crystal & case & theory & remark & computed E$_{g}$(doped) − E$_{g}$(undoped), taken between host-like band edges [eV] \\
\hline
Fd-3m Si_(1−x)Bi_x with x = 1.56% (7.7×10²⁰ substitutional Bi atoms per cm³) & regularly spaced neutral dopants, constrained to the pristine r2SCAN cell, no SO coupling & TASK on r2SCAN geometries & the same calculation in HSE06 missed its lab check & -0.089 \\